## Hg2(HF)(OH)2F2 (001) surface in P2_1
HSE06, as a correction to r2SCAN+rVV10 results
HSE06 ionisation potential (IP): 7.70 eV
electron affinity χ of the lowest-energy surface calculated with HSE06: 4.69 eV

## Pt4CuBe2 in I4/mmm, (001) surface
r²SCAN results
vacuum work function: 5.42 eV

## Cd2Au2O7 in Fd-3m
r²SCAN results
bulk modulus: 170 GPa

## MgV3O6 (-111) surface in P1
r2SCAN+U+rVV10 results
remark: may be polar
surface energy: 1.26 J/m²

## Zn in P6_3/mmc
r²SCAN results
volume: 14.7 Å³/atom

## Hf2N2Te in Immm
the study of doping limits (r2SCAN, against HSE06's band edges) results
p-type pinning energy relative to the VBM: -0.68 eV
n-type doping limit (E_CBM − EF): -0.12 eV

## InSn2Sb in R3m
r2SCAN+rVV10 results
formation enthalpy: -0.08 eV per atom

## LiMgCd3InO6 in Fdd2
HSE results
calculated minimum direct energy gap: 2.29 eV
calculated band gap including spin-orbit coupling: 1.82 eV

## Li2CdSnS4 (110) surface in C222_1
r2SCAN+rVV10 results
semilocal ionization energy: 6.78 eV
semilocal EA: 4.26 eV

## MgZnSiO4 in P4_122
HSE results
volume: 9.5 Å³/atom

## AlSb in P63mc, interstitial H
r2SCAN, against HSE06's band edges results
donor ionization energy: 1.14 eV
depth of the defect's deepest level from the nearer band edge: 0.60 eV
acceptor level position above Ev: 0.60 eV
H⁺ interstitial formation energy at the valence band edge: 1.36 eV

## LiCuO2 (10-14) surface in R-3m
r2SCAN+U+rVV10 results
vacuum work function: 5.57 eV

## Be5CN2 in I-4m2
r2SCANh results
formation enthalpy: -0.77 eV per atom

## SmRhIn (11-21) surface in P-62m
r²SCAN results
remark: on the RhIn side of (11−21), nearest to Rh
dissociative chemisorption energy of CH4 with fragments on neighbouring sites at the r²SCAN level: 0.29 eV

## NaAc3GeS3 in Pm-3m
r²SCAN results
formation enthalpy: -1.89 eV per atom

## Sr29La2O32 in I4/mmm, (101) surface
r²SCAN results
remark: may be polar
surface energy: 0.97 J/m²